Simulation summary

hydroxylated monoclinic HfO2(-111), with 2.3 terminal OH, 2.3 bridging OH and 2.3 H2O per nm², N atom (in C12H33HfN4; bonded to 2 C and Hf; one of 2 alike) of reacted Hf(NEtMe)4 (turned into C12H33HfN4 (with H from the slab, on Hf and O)), coverage 0.76 per nm² by r2SCAN+rVV10 (remark: other products may be lower) => minimum bond distance r_min(N–C) 1.46 Å, largest bond length d(N–C) 1.47 Å, r(N-Hf) 2.09 Å, height along the surface normal, measured from the adsorbate-free slab's topmost heavy atom 3.0 Å
bare (100)-oriented germanium surface with asymmetric dimers in a primitive (2×2) pattern, N atom (in C6H18N3Sn; bonded to 2 C and Sn, and to Ge of the surface; one of 2 alike) of reacted Sn(NMe2)4 (split into C6H18N3Sn (on Ge) and C2H6N (on Ge)), coverage 0.78 per nm² by r2SCAN+rVV10 (remark: other products may be lower) => minimum bond distance r_min(N–C) 1.47 Å, largest bond length d(N–C) 1.48 Å, r(N-Sn) 2.35 Å, length of the N-Ge bond to the substrate 1.99 Å, height along the surface normal, measured from the adsorbate-free slab's topmost heavy atom 1.3 Å
β-Si3N4 (0001) surface without adsorbates, N atom (bonded to 2 C and Si, and to Si of the surface; one of 2 alike) of intact adsorbed SiMe2(NMe2)2, coverage 0.67 per nm² by r2SCAN+rVV10 (remark: the surface is metastable, as it has a lower form; at best metastable, as a reacted form is lower) => minimum bond distance r_min(N–C) 1.50 Å, largest bond length d(N–C) 1.51 Å, r(N-Si) 1.91 Å, length of the N-Si bond to the substrate 1.92 Å, height along the surface normal, measured from the adsorbate-free slab's topmost heavy atom 1.5 Å